Ge, complex of a single vacancy and substitutional N, expt. lattice, Q = -1 by r2SCAN meta-GGA (remark: such values missed their lab check; the ground state's spin is unsure; one k-point can split like atoms by about 0.3 eV) -> mean Ge 2p BE shift vs. defect-free bulk in the initial-state approximation (2 atoms 4.2 Å from the defect centre, lower-valued of 2 groups at this distance) -0.41 eV, initial-state ΔE_B(Ge 2p) w.r.t. perfect crystal (one atom at r = 4.2 Å from defect center, higher-valued of 2 site types at this r) -0.32 eV, initial-state Ge 2p core-level shift (CLS) in binding energy vs. pristine bulk, mean over 3 atoms 4.8 Å from the defect centre -0.25 eV, Ge 2p binding energy shift relative to defect-free bulk in the initial-state approximation (single atom 5.2 Å from the defect centre) -0.47 eV, initial-state Ge 2p core-level shift (CLS) in binding energy vs. pristine bulk, mean over 2 atoms 6.0 Å from the defect centre -0.32 eV, Ge 2p binding energy shift relative to defect-free bulk in the initial-state approximation (single atom 6.1 Å from the defect centre) -0.34 eV